DFT results

formula	symmetry	system	method	remark	result
Ba2Sr2P2O	I4/mmm, no. 139	-	DFT (r2SCAN)	-	elastic constant C33 93.24 GPa; elastic constant C44 23.33 GPa; Poisson's ratio (Hill average) 0.241; longitudinal speed of sound in a polycrystal 4.590 km/s; transverse speed of sound in a polycrystal 2.683 km/s; elastic Debye temperature 289.7 K
YFe2O4	C2/m, no. 12	-	hybrid DFT (HSE06)	-	calculated widest gap near the Fermi level 1.450 eV; calculated gap between filled and empty levels 1.248 eV; largest spin moment on one atom 3.805 μB
(101)-oriented PdNiSn4 surface	P4/mmm, no. 123	d_slab = 7.3 Å	DFT (PBEsol)	-	surface energy 0.68 J/m2
(100)-oriented Rb4OBr2 surface	I4/mmm, no. 139	d_slab = 5.4 Å	PBEsol+D3	doubtful: it includes the strain energy of another functional's geometry	surface energy 0.27 J/m2